1. Mo2RhPt (space group Cmmm, orthorhombic), +6.75% shear, axes [100] and [010]: r2SCAN near-Fermi-level density of states (DOS, window half-width ≈ 0.2 eV) 0.684 states/eV per atom, Fermi-surface average of v_F 4.893 10⁵ m/s, strain energy 40.64 meV per atom, stress in shear 12.97 GPa
2. PtLi8 (space group I4/mmm, tetragonal): rSCAN near-Fermi-level density of states (DOS, window half-width ≈ 0.2 eV) 0.365 states/eV per atom